Calculated properties

With r2SCAN, we obtain for the nickel cobalt telluride NiCo<sub>4</sub>Te<sub>10</sub> (C2/m) a formation energy of -0.15 eV/atom.
With r2SCAN+rVV10, we obtain for Hg<sub>3</sub>In<sub>2</sub>As<sub>4</sub>Se<sub>12</sub> (P-42c) a formation energy of -0.25 eV/atom.
Calculations on Y2ScPd3 (Cmcm) with r2SCAN yield a formation energy of -0.90 eV/atom.
With r2SCAN+rVV10, we obtain for the rubidium telluride Rb<sub>2</sub>Te (P-3m1) a formation energy of -1.07 eV/atom.
Calculations on GaSbO<sub>4</sub> (P2<sub>1</sub>2<sub>1</sub>2) with r2SCAN+rVV10 yield a formation energy of -1.86 eV/atom.
Calculations on the scandium copper phosphide ScCu<sub>4</sub>P<sub>2</sub> (P4<sub>2</sub>/mnm) with LDA yield a formation energy of -0.57 eV/atom.
With r2SCAN+rVV10, we obtain for Na<sub>2</sub>(BH<sub>4</sub>)Cl (P4/nbm) a formation energy of -0.83 eV/atom.
Calculations on intermetallic TiMoTc<sub>2</sub> (Fm-3m) with r2SCAN yield a formation energy of -0.40 eV/atom.
Calculations on Ru7Nb3O20 (Cmmm) with r2SCAN yield a formation energy of -1.73 eV/atom.
Calculations on TiTe<sub>2</sub>O<sub>6</sub> (C2) with HSE06 yield a formation energy of -1.63 eV/atom.
Calculations on ordered LiBa<sub>0.75</sub>Sr<sub>0.25</sub>As (P-3m1) with r2SCAN yield a formation energy of -1.19 eV/atom.
With r2SCAN, we obtain for NaGdIn<sub>11</sub>Al<sub>3</sub>F<sub>24</sub> (Cmmm) a formation energy of -2.68 eV/atom.
With r2SCAN+U, we obtain for the lanthanum bismuth magnesium oxide LaBiMg<sub>17</sub>O<sub>20</sub> (P2<sub>1</sub>/m) a formation energy of -2.95 eV/atom.
With r2SCAN, we obtain for Sr<sub>3</sub>Sb<sub>2</sub>O (P-62m) a formation energy of -1.64 eV/atom.
With r2SCAN, we obtain for intermetallic Cr<sub>3</sub>Ir<sub>2</sub>Au<sub>2</sub> (P4/mmm) a formation energy of -0.15 eV/atom.
Calculations on TlZn<sub>6</sub>Be<sub>6</sub>AuS<sub>14</sub> (R3) with r2SCANh yield a formation energy of -0.92 eV/atom.